Computed values

Nb₃CN₂ (space group Immm, no. 71), under +3% shear between [010] and [001] by r2SCAN meta-GGA -> calculated band gap 0.00 eV
Sr₂NiPt₃Si₄ (space group P-4m2, no. 115) by DFT (PBEsol) -> softest optical mode frequency at q = 0 (negative if unstable) 63.36 cm⁻¹
TiRu₂Si (space group Fm-3m, no. 225), uniaxially strained by +1% along [110], zero transverse strain by PET-OMat-S (machine-learned potential) -> energy difference ΔE with respect to the unstrained lattice 1.657 meV/atom, uniaxial stress (+ tensile, − compressive) 3.924 GPa
Cu₄CoSi₂S₇ (space group C2, no. 5) by WC (remark: not the ground state) -> magnetization M 0.21 μB per atom
Mg₂MnSe₃ (space group Imm2, no. 44) by BEEF-vdW (remark: doubtful: it includes the strain energy of another functional's geometry) -> formation energy per atom -1.02 eV/atom
Zr2Mo3WO16 (space group P1), -1% biaxial strain in the (001) plane by DFT (PBEsol) -> volume per atom 12.7 Å³ per atom
CrHfF6 (space group I4/mmm), at 6 GPa by CAM-B3LYP -> magnetization M 0.50 μB per atom
CoRuNi₂Cu₈ (space group I4/mmm, no. 139) by optB88-vdW -> electronic DOS in a window of about ±0.4 eV centered on the Fermi energy 0.831 states/eV per atom, spin polarization ratio near the Fermi energy -12.15 %, max. atomic spin moment m_s 1.585 μ_B
Fe₂NiRhGe₈ (space group Immm, no. 71) by r2SCAN meta-GGA -> electronic DOS in a window of about ±0.4 eV centered on the Fermi energy 0.270 states/eV per atom, spin polarization ratio near the Fermi energy 26.94 %, max. atomic spin moment m_s 1.136 μ_B
9R perovskite BaSiO₃, (0001) biaxial strain, ε = -1.5% by DFT (PBEsol) -> volume per atom 11.4 Å³ per atom
Au2ZnGeS2Se2 (space group Fmm2) by DFT (PBEsol) -> electronic DOS in a window of about ±0.2 eV centered on the Fermi energy 0.081 states/eV per atom
TiAgCoCu (space group Pmmm, no. 47) by DFT-LDA -> electronic DOS in a window of about ±0.2 eV centered on the Fermi energy 0.952 states/eV per atom, average Fermi velocity 2.503 10⁵ m/s